First-principles data

Crystal & Symmetry & System & Method & Remark & Result \\
\hline
BaMnN$_3$ & - & (100)-cut slab, ~8 Å thick, indexed on the ordered crystal's axes & HISS & - & mean density of states in a window of roughly ±0.2 eV centred on E$_F$ 0.229 states/eV per atom \\
Ta3NbC2N2 & P-6m2 & (11-20) surface, 7.4 Å film & N12 & - & mean density of states in a window of roughly ±0.2 eV centred on E$_F$ 0.614 states/eV per atom \\
(10-11) Ru$_2$Rh surface & P-3m1, no. 164 & 9.2 Å thick layer & r2SCAN+SOC & - & mean density of states in a window of roughly ±0.2 eV centred on E$_F$ 1.337 states/eV per atom \\
(10-10) HfPd$_3$Al$_2$ surface & P-3m1, no. 164 & 3.8 Å thick layer & GGA-PBEsol & - & mean density of states in a window of roughly ±0.2 eV centred on E$_F$ 0.732 states/eV per atom \\
Pd$_2$CeSi$_2$ & - & (100) film, about 8 Å thick, with La for the outermost Ce & HSE & - & mean density of states in a window of roughly ±0.2 eV centred on E$_F$ 0.474 states/eV per atom; spin polarization around the Fermi energy 2.25 %; max. atomic spin moment m$_s$ 0.969 μ_B \\
(1 1 0) RuCoGa$_2$ surface & Fm-3m, no. 225 & 4.1 Å thick layer & GGA-PBEsol & - & mean density of states in a window of roughly ±0.2 eV centred on E$_F$ 1.269 states/eV per atom; spin polarization around the Fermi energy -64.66 %; max. atomic spin moment m$_s$ 1.255 μ_B \\
LaZrPd2 & - & (110) film, about 7 Å thick (on the ordered crystal's own axes) & GGA-PBEsol & doubtful & mean density of states in a window of roughly ±0.2 eV centred on E$_F$ 0.805 states/eV per atom \\
(11-20) SrCuBi surface & R3m, no. 160 & 6.9 Å thick layer & GGA-PBEsol & - & mean density of states in a window of roughly ±0.2 eV centred on E$_F$ 0.293 states/eV per atom \\
(0 1 0) SrLaGa$_2$ surface & P2$_1$/m, no. 11 & 8.7 Å thick layer & r²SCAN & - & mean density of states in a window of roughly ±0.2 eV centred on E$_F$ 0.918 states/eV per atom \\
(0 0 1) Ba$_3$CaMg surface & Cmcm, no. 63 & 9.3 Å thick layer & r²SCAN & - & mean density of states in a window of roughly ±0.2 eV centred on E$_F$ 1.537 states/eV per atom \\
(0 0 1) Co$_4$GaSe$_8$ surface & F-43m, no. 216 & 5.0 Å thick layer & r²SCAN & - & mean density of states in a window of roughly ±0.2 eV centred on E$_F$ 0.853 states/eV per atom \\
La$_6$In$_2$N & - & (111)-cut slab, ~12 Å thick, indexed on the ordered crystal's axes & r²SCAN & - & mean density of states in a window of roughly ±0.2 eV centred on E$_F$ 1.052 states/eV per atom \\
HfNb2Ga2 & P4/mbm & (100) surface, 17.5 Å film & GGA-PBEsol & - & mean density of states in a window of roughly ±0.2 eV centred on E$_F$ 0.867 states/eV per atom \\
(11-20) HfTiNbN$_3$ surface & P3m1, no. 156 & 6.2 Å thick layer & r²SCAN & - & mean density of states in a window of roughly ±0.2 eV centred on E$_F$ 0.454 states/eV per atom \\
(1 1 0) Co$_3$Cu surface & P4/mmm, no. 123 & 3.5 Å thick layer & HSE & - & mean density of states in a window of roughly ±0.2 eV centred on E$_F$ 0.238 states/eV per atom; spin polarization around the Fermi energy -35.20 %; max. atomic spin moment m$_s$ 2.140 μ_B \\
(0 1 0) W$_4$Mo$_4$Cr surface & Fmmm, no. 69 & 14.0 Å thick layer & GGA-PBEsol & - & mean density of states in a window of roughly ±0.2 eV centred on E$_F$ 0.706 states/eV per atom \\